DFT results

Calculations on PaBO4 in No. 141 with HSE06 yield a theoretical least direct gap of 4.38 eV and a theoretical band gap with spin-orbit coupling of 4.23 eV. Calculations on Sc2O2Te in No. 164 with HSE06 yield a theoretical least direct gap of 1.12 eV. Calculations on MnMgTeO6 in No. 102 with HSE06 yield a theoretical least direct gap of 2.68 eV, a theoretical band gap with spin-orbit coupling of 2.12 eV, a density of 5.48 g/cm³ and an energy above competing phases of 28 meV/atom. With HSE06, we obtain for AgKSe2 in No. 127 a theoretical least direct gap of 1.46 eV. Calculations on calcite-type FeBO3 with HSE06 yield a theoretical least direct gap of 3.67 eV, a density of 4.25 g/cm³ and an energy above competing phases of 2 meV/atom. Measurements on it find a density of 4.28 g/cm³ (trigonal, 298 K, X-ray density). Calculations on Nb4Ta2Ba3Si4O26 in No. 8 with HSE06 yield a theoretical least direct gap of 4.37 eV. Calculations on TlI2 in P21/c with HSE06 yield a theoretical least direct gap of 1.94 eV. With HSE06, we obtain for ZnTeO4 in No. 13 a theoretical least direct gap of 3.03 eV.